Calculated properties

Compound, Symmetry, Case, Method, Remark, Result
LiTeF6, Fm-3m, on the lattice of AgTeF6, optB88-vdW, -, density of states within about 0.2 eV of the Fermi level 0.537 states/eV per atom
Li3Au3H4F2, Cm, -, hybrid DFT (HSE06), -, volume 11.8 Å³/atom
VRh, P2/m, -, DFT (r2SCAN), without LO-TO splitting, highest zone-center phonon frequency 294 cm-1
MgIn2GeN4, I-4, fixed MgGa2GeN4 cell, hybrid DFT (HSE06), -, calculated smallest direct gap 2.861 eV
KGeNO, Pmmn, -, RPA@r2SCAN, -, formation energy -0.76 eV/atom
inverse Heusler Mn2RuSn, F-43m, -, optPBE-vdW, -, density of states within about 0.2 eV of the Fermi level 1.196 states/eV per atom; mean Fermi velocity 1.784 10⁵ m/s; spin polarisation near the Fermi level -49.08 %; largest spin moment on one atom 3.331 μB
Ca3SeC3, Cmmm, +1.5% uniaxial strain along [010], PET-MAD-S 1.6+D3(BJ) (machine-learned potential), without LO-TO splitting, highest zone-center phonon frequency 1672 cm-1
YCu2GeP, I4mm, -, DFT (r2SCAN), -, "resistivity times mean free path, ρλ (along c) 8.126 10⁻¹⁶ Ω m²"